Calculated properties

formula  symmetry  system  theory  remark  result
BaSc2S3  P-3m1  (11-20) facet, 9.5-Å-thick slab  r2SCAN  -  D(E) averaged from about 0.2 eV below to about 0.2 eV above E_F 0.498 states/eV per atom
SnGe3  Imm2  -  r²SCAN+D3(BJ)  -  D(E) averaged from about 0.2 eV below to about 0.2 eV above E_F 0.030 states/eV per atom
Zr8C3N2  C2/m  (110) surface, 16.7 Å film  r2SCAN  -  D(E) averaged from about 0.2 eV below to about 0.2 eV above E_F 0.561 states/eV per atom
Fe3C-type Pt3Si  -  (100) facet, 13.8-Å-thick slab  optB88-vdW  -  D(E) averaged from about 0.2 eV below to about 0.2 eV above E_F 0.433 states/eV per atom
MoRuGe  P-6m2  (11-20) facet, 6.3-Å-thick slab  HSEsol+SOC  -  D(E) averaged from about 0.2 eV below to about 0.2 eV above E_F 0.513 states/eV per atom
Au2Ag3  C2/m  (001) facet, 9.1-Å-thick slab  MS1  -  D(E) averaged from about 0.2 eV below to about 0.2 eV above E_F 0.320 states/eV per atom
Y2NiAs2  P63/mmc  -  r2SCAN  -  D(E) averaged from about 0.2 eV below to about 0.2 eV above E_F 0.244 states/eV per atom
Cr2SbTe6  P-31m  -  LDA+SOC  not the ground state  D(E) averaged from about 0.2 eV below to about 0.2 eV above E_F 0.471 states/eV per atom; highest spin moment of any atom 2.537 μ_B; maximum magnitude of the site-projected orbital moment 0.022 μ_B
MoPtNi2  I-4m2  (100) surface, 5.4 Å film  r²SCAN+rVV10  -  D(E) averaged from about 0.2 eV below to about 0.2 eV above E_F 1.095 states/eV per atom
LiSnS2  R-3m  (10-10) facet, 5.4-Å-thick slab  PBEsol  -  D(E) averaged from about 0.2 eV below to about 0.2 eV above E_F 0.107 states/eV per atom
Fe3Co2Pt  P-3m1  (10-10) facet, 10.5-Å-thick slab  r2SCAN  -  D(E) averaged from about 0.2 eV below to about 0.2 eV above E_F 0.652 states/eV per atom; spin polarization near E_F -51.96 %
TiMoC2  R-3m  (10-10) surface, 5.3 Å film  r²SCAN+rVV10  -  D(E) averaged from about 0.2 eV below to about 0.2 eV above E_F 0.493 states/eV per atom
YbAu2Si2  I4/mmm  (100) facet, 6.4-Å-thick slab  HSE06  doubtful  D(E) averaged from about 0.2 eV below to about 0.2 eV above E_F 0.283 states/eV per atom
TaPtTe5  Cmcm  freestanding sheet, layer count 1  r²SCAN+D3(BJ)  -  D(E) averaged from about 0.2 eV below to about 0.2 eV above E_F 0.243 states/eV per atom
Ag3Cu  P4/nmm  (100) facet, 4.3-Å-thick slab  LDA  -  D(E) averaged from about 0.2 eV below to about 0.2 eV above E_F 0.268 states/eV per atom
HfWSi  Pnma  (100) facet, 13.8-Å-thick slab  PBEsol  -  D(E) averaged from about 0.2 eV below to about 0.2 eV above E_F 0.515 states/eV per atom
Ni3Cu2Ga  P-3m1  (10-10) surface, 10.3 Å film  PBEsol  -  D(E) averaged from about 0.2 eV below to about 0.2 eV above E_F 0.539 states/eV per atom
Y2Rh2In  Immm  (010) facet, 8.7-Å-thick slab  HSE06  -  D(E) averaged from about 0.2 eV below to about 0.2 eV above E_F 0.519 states/eV per atom
Ag7Cu3  Amm2  (010) facet, 6.0-Å-thick slab  PBEsol  doubtful  D(E) averaged from about 0.2 eV below to about 0.2 eV above E_F 0.337 states/eV per atom
Ni3CuAl2  P4/mmm  (110) surface, 8.2 Å film  r2SCAN  -  D(E) averaged from about 0.2 eV below to about 0.2 eV above E_F 0.497 states/eV per atom
ScTiIr  Pnma  (010) facet, 8.6-Å-thick slab  r2SCAN  -  D(E) averaged from about 0.2 eV below to about 0.2 eV above E_F 1.095 states/eV per atom
Ta2WMn  -  (100)-oriented film, parent-cubic {110} orientation, thickness of about 9 Å, with replacement of the outermost manganese by iron  HSE12s+SOC  -  D(E) averaged from about 0.2 eV below to about 0.2 eV above E_F 0.567 states/eV per atom
TaIr  I41/amd  (110) facet, 9.6-Å-thick slab  HSE06  -  D(E) averaged from about 0.2 eV below to about 0.2 eV above E_F 0.481 states/eV per atom
LaCoNiAs2  I-4m2  (100) facet, 4.1-Å-thick slab  PBEsol  -  D(E) averaged from about 0.2 eV below to about 0.2 eV above E_F 0.565 states/eV per atom; highest spin moment of any atom 0.000 μ_B
Ag2Zn3Ga2  C2/m  (100) surface, 8.6 Å film  PBEsol  doubtful  D(E) averaged from about 0.2 eV below to about 0.2 eV above E_F 0.302 states/eV per atom
MgPt2Si2  C2/m  (100) surface, 9.9 Å film  r²SCAN-L  -  D(E) averaged from about 0.2 eV below to about 0.2 eV above E_F 0.262 states/eV per atom
TiPdZnAl  F-43m  -  optB86b-vdW  -  D(E) averaged from about 0.2 eV below to about 0.2 eV above E_F 0.530 states/eV per atom; mean Fermi speed 3.871 10⁵ m/s
Mg5Pd4In4  I4/m  (110) surface, 8.6 Å film  HISS  doubtful  D(E) averaged from about 0.2 eV below to about 0.2 eV above E_F 0.302 states/eV per atom
HfTiMoCo  F-43m  (110) facet, 6.6-Å-thick slab  MS-B86bl  -  D(E) averaged from about 0.2 eV below to about 0.2 eV above E_F 1.198 states/eV per atom
DyCuSi  P63/mmc  -  PBEsol  -  D(E) averaged from about 0.2 eV below to about 0.2 eV above E_F 2.625 states/eV per atom; spin polarization near E_F -89.74 %; highest spin moment of any atom 4.765 μ_B
Co4AgAl5  P4/mmm  -  SG4  -  D(E) averaged from about 0.2 eV below to about 0.2 eV above E_F 0.494 states/eV per atom
K2MgCoH6  P-3m1  (11-20) facet, 5.7-Å-thick slab  HSE06  -  D(E) averaged from about 0.2 eV below to about 0.2 eV above E_F 0.327 states/eV per atom